vanadium sesquioxide in C2/m; r²SCAN; min. internuclear distance 1.767 Å
VNbO$_{4}$ in C2/m; HSE; min. internuclear distance 1.786 Å
Cr2ZrS4 in C2/m; GGA-PBEsol; min. internuclear distance 2.336 Å
Ba$_{2}$ZnAsSb in P2$_{1}$/m; HSE; min. internuclear distance 2.378 Å
Ca2ScSbO6 in P21/c; HSE; min. internuclear distance 1.978 Å
RhPt$_{8}$Pd$_{2}$ in C2/m; r²SCAN; min. internuclear distance 2.731 Å
Ni$_{8}$Cu$_{3}$ in C2/m; GGA-PBEsol; min. internuclear distance 2.425 Å
BiAlTe3 in P21/m; GGA-PBEsol; min. internuclear distance 2.548 Å
Ba$_{2}$Al in C2/m; r²SCAN; min. internuclear distance 2.754 Å
PtNiGe$_{2}$ in P2$_{1}$/m; r²SCAN; min. internuclear distance 2.330 Å
La$_{3}$GaSi in P2$_{1}$/m; GGA-PBEsol; min. internuclear distance 2.555 Å
Sr2InSn in P21/m; r²SCAN; min. internuclear distance 2.965 Å
Ge$_{3}$Se$_{4}$ in C2/m; r²SCAN; min. internuclear distance 2.591 Å
Pt$_{2}$Ag$_{5}$ in C2/m; r²SCAN; min. internuclear distance 2.776 Å
PtCu$_{5}$ in P2/m; r²SCAN; min. internuclear distance 2.494 Å
AuO in C2/c; r²SCAN; min. internuclear distance 2.018 Å
Cs$_{2}$Tl$_{3}$Cl$_{5}$ in C2/m; HSE; min. internuclear distance 3.084 Å
TaNO in C2/m; r²SCAN; min. internuclear distance 1.913 Å
InGa$_{3}$AlP$_{5}$ in Cm; HSE; min. internuclear distance 2.363 Å
Nb5GaSn2 in C2/c; r²SCAN; min. internuclear distance 2.577 Å
Pd$_{2}$TeSe$_{2}$S in P2$_{1}$; GGA-PBEsol; min. internuclear distance 2.250 Å
V$_{8}$AlGe$_{2}$ in C2/m; GGA-PBEsol; min. internuclear distance 2.447 Å
Co3Ni8 in C2/m; GGA-PBEsol; min. internuclear distance 2.423 Å
Sc4AuSe3 in P2/c; r²SCAN; min. internuclear distance 2.719 Å